DFT results

r2SCAN with half a core hole gives an O atom (neighbours Zn at 1.92 Å (which has 4 O), In at 2.08 Å (6 O), In at 2.09 Å (5 O)) in amorphous InGaZnO4 cooled from the melt at 270 K/ps (defect-free, quenched sample 5, rearranged to a lower form, 1 eV broadening, energy scale calibrated to ZnO's measured peak) (remark: such values missed their lab check; a learned potential made the glass) an oxygen K-edge XAS onset (0.25 Mb cross-section threshold) of 531.31 eV, an O K-edge XAS centroid (528–548 eV) of 538.19 eV, a position of the 1st of 2 absorption peaks at the O K edge of 534.3 eV and an E_peak (O K-edge XAS, 2nd of 2 peaks) of 536.2 eV. LAK with a full core hole on r2SCAN geometries predicts that the mean spectrum of 8 random O atoms in In-Ga-O in the amorphous phase (In:Ga at. ratio 2:1) (defect-free, quenched sample 2, 1 eV broadening, energy scale calibrated to ZnO's measured peak) (remark: such values missed their lab check; a learned potential made the glass) has an oxygen K-edge XAS onset (0.25 Mb cross-section threshold) of 531.94 eV, an O K-edge XAS centroid (528–548 eV) of 538.48 eV, a position of the 1st of 2 absorption peaks at the O K edge of 534.5 eV and an E_peak (O K-edge XAS, 2nd of 2 peaks) of 538.4 eV. r2SCAN with a full core hole gives an O atom (neighbours Ga at 1.85 Å (which has 4 O), Zn at 1.87 Å (4 O), In at 2.21 Å (5 O)) in amorphous phase of In-Ga-Zn-O with 2:1:3 cation stoichiometry (defect-free, quenched sample 1, 1 eV broadening, energy scale calibrated to ZnO's measured peak) (remark: such values missed their lab check; a learned potential made the glass) an oxygen K-edge XAS onset (0.25 Mb cross-section threshold) of 531.71 eV, an O K-edge XAS centroid (528–548 eV) of 538.64 eV, a position of the 1st of 2 absorption peaks at the O K edge of 533.4 eV and an E_peak (O K-edge XAS, 2nd of 2 peaks) of 537.3 eV. r2SCAN with a full core hole predicts that an O atom (neighbours Ga at 1.80 Å (which has 4 O), Zn at 2.03 Å (4 O), Zn at 2.06 Å (5 O), Zn at 2.14 Å (4 O)) in amorphous Ga-Zn oxide (Ga:Zn = 2:1) (defect-free, quenched sample 2, 1 eV broadening, energy scale calibrated to ZnO's measured peak) (remark: such values missed their lab check; a learned potential made the glass) has an oxygen K-edge XAS onset (0.25 Mb cross-section threshold) of 531.88 eV, an O K-edge XAS centroid (528–548 eV) of 538.53 eV, a position of the 1st of 3 absorption peaks at the O K edge of 535.9 eV, an E_peak (O K-edge XAS, 2nd of 3 peaks) of 538.0 eV and an energy position of peak 3 of 3 in the O K-edge absorption spectrum of 546.5 eV. r2SCAN with a full core hole predicts that an O atom (neighbours Ga at 1.82 Å (which has 4 O), Ga at 1.89 Å (5 O), In at 2.14 Å (6 O)) in amorphous In-Ga oxide (In:Ga = 1:5) (defect-free, quenched sample 6, 1 eV broadening, energy scale calibrated to ZnO's measured peak) (remark: such values missed their lab check; a learned potential made the glass) has an oxygen K-edge XAS onset (0.25 Mb cross-section threshold) of 532.39 eV, an O K-edge XAS centroid (528–548 eV) of 538.83 eV, a position of the 1st of 4 absorption peaks at the O K edge of 534.1 eV, an E_peak (O K-edge XAS, 2nd of 4 peaks) of 536.3 eV, an energy position of peak 3 of 4 in the O K-edge absorption spectrum of 538.8 eV and an O K-edge XAS peak position (4th of 4 peaks) of 541.5 eV. r2SCAN with half a core hole gives an O atom (neighbours Zn at 1.93 Å (which has 4 O), Zn at 1.94 Å (4 O), Zn at 1.99 Å (4 O), Zn at 2.00 Å (4 O)) in amorphous In-Zn oxide (In:Zn = 1:2) (defect-free, quenched sample 6, 1 eV broadening, energy scale calibrated to ZnO's measured peak) (remark: such values missed their lab check; a learned potential made the glass) an oxygen K-edge XAS onset (0.25 Mb cross-section threshold) of 532.35 eV, an O K-edge XAS centroid (528–548 eV) of 539.01 eV and a photon energy hν of the single maximum in the O K-edge photoabsorption cross-section of 536.4 eV. LAK with a full core hole on r2SCAN geometries predicts that a hydroxyl's O at interstitial H (charge +1) in amorphous In-Ga-Zn oxide (In:Ga:Zn = 4:1:1) (remark: such values missed their lab check; a learned potential made the glass; some sites aren't minima in HSE06; some sites include a lasting rearrangement of the glass) has an average O K-edge NEXAFS onset energy (6 sites each bonded to 2 In and 1 Zn, 0.25 Mb cross-section criterion, 1 eV broadening, aligned using the experimental ZnO peak) of 533.30 eV, a photon energy at which the O K-edge absorption cross-section rises to 0.25 Mb (mean of the 11 sites where the absorber is bonded to 3 In, 1 eV broadening, calibrated on the experimental ZnO peak) of 533.20 eV, an O K-edge XAS centroid (528–548 eV, 1 eV broadening, calibrated to the measured ZnO peak, averaged over 30 sites) of 539.32 eV, an O K-edge absorption centroid (528–548 eV, 1 eV broadening, calibrated to the measured ZnO peak, minimum over 30 sites) of 538.67 eV, a highest of 30 site-resolved oxygen K-edge absorption centroids (taken from 528 to 548 eV, spectra broadened by 1 eV and calibrated to the experimental ZnO peak) of 539.95 eV and a 1σ scatter in the centre of gravity of the oxygen K-edge absorption among 30 sites of 0.30 eV. r2SCAN with half a core hole predicts that an O atom (neighbours Zn at 1.96 Å (which has 4 O), Zn at 2.00 Å (4 O), Zn at 2.01 Å (4 O), Zn at 2.03 Å (5 O)) in Ga-Zn-O in the amorphous phase (Ga:Zn at. ratio 1:2) (defect-free, quenched sample 7, 1 eV broadening, energy scale calibrated to ZnO's measured peak) (remark: such values missed their lab check; a learned potential made the glass) has an oxygen K-edge XAS onset (0.25 Mb cross-section threshold) of 531.75 eV, an O K-edge XAS centroid (528–548 eV) of 538.91 eV, a position of the 1st of 4 absorption peaks at the O K edge of 534.4 eV, an E_peak (O K-edge XAS, 2nd of 4 peaks) of 535.8 eV, an energy position of peak 3 of 4 in the O K-edge absorption spectrum of 539.7 eV and an O K-edge XAS peak position (4th of 4 peaks) of 542.6 eV. LAK with a full core hole on r2SCAN geometries gives the mean spectrum of 8 random O atoms in amorphous Ga-Zn oxide (Ga:Zn = 5:1) (defect-free, quenched sample 3, 1 eV broadening, energy scale calibrated to ZnO's measured peak) (remark: such values missed their lab check; a learned potential made the glass) an oxygen K-edge XAS onset (0.25 Mb cross-section threshold) of 532.45 eV, an O K-edge XAS centroid (528–548 eV) of 538.72 eV and a photon energy hν of the single maximum in the O K-edge photoabsorption cross-section of 534.9 eV. LAK with a full core hole on r2SCAN geometries predicts that an O atom (neighbours Ga at 1.87 Å (which has 5 O), Zn at 1.93 Å (4 O), Zn at 2.00 Å (3 O); 3.2 Å from the defect) at an O vacancy (charge 0; the missing O was bonded to 1 Ga and 3 Zn; nearest metals Zn at 1.6 Å, Zn at 1.6 Å, Zn at 1.9 Å, Ga at 2.2 Å and Ga at 3.2 Å) in Ga-Zn-O in the amorphous phase (Ga:Zn at. ratio 1:1) (1 eV broadening, energy scale calibrated to ZnO's measured peak) (remark: such values missed their lab check; a learned potential made the glass) has an oxygen K-edge XAS onset (0.25 Mb cross-section threshold) of 531.81 eV, an O K-edge XAS centroid (528–548 eV) of 538.62 eV, a position of the 1st of 3 absorption peaks at the O K edge of 533.1 eV, an E_peak (O K-edge XAS, 2nd of 3 peaks) of 534.7 eV and an energy position of peak 3 of 3 in the O K-edge absorption spectrum of 546.8 eV. r2SCAN with a full core hole gives an O atom (of a hydroxyl; neighbours Ga at 1.87 Å (which has 4 O), Ga at 2.05 Å (5 O); H at 0.997 Å; 1.0 Å from the defect) at interstitial H (charge +1; as a hydroxyl; nearest metals Ga at 2.2 Å, Ga at 2.5 Å, Ga at 2.7 Å, In at 2.8 Å and Ga at 3.3 Å) in amorphous phase of In-Ga-Zn-O with 2:2:1 cation stoichiometry (1 eV broadening, energy scale calibrated to ZnO's measured peak) (remark: such values missed their lab check; a learned potential made the glass) an oxygen K-edge XAS onset (0.25 Mb cross-section threshold) of 533.83 eV, an O K-edge XAS centroid (528–548 eV) of 539.54 eV, a position of the 1st of 3 absorption peaks at the O K edge of 536.7 eV, an E_peak (O K-edge XAS, 2nd of 3 peaks) of 538.8 eV and an energy position of peak 3 of 3 in the O K-edge absorption spectrum of 541.2 eV. LAK with a full core hole on r2SCAN geometries predicts that an O atom (neighbours Ga at 1.87 Å (which has 4 O), Ga at 1.89 Å (5 O), Ga at 2.14 Å (6 O)) in amorphous phase of In-Ga-Zn-O with 1:4:1 cation stoichiometry (defect-free, quenched sample 6, 1 eV broadening, energy scale calibrated to ZnO's measured peak) (remark: such values missed their lab check; a learned potential made the glass) has an oxygen K-edge XAS onset (0.25 Mb cross-section threshold) of 531.81 eV, an O K-edge XAS centroid (528–548 eV) of 538.60 eV, a position of the 1st of 3 absorption peaks at the O K edge of 533.7 eV, an E_peak (O K-edge XAS, 2nd of 3 peaks) of 539.3 eV and an energy position of peak 3 of 3 in the O K-edge absorption spectrum of 546.6 eV.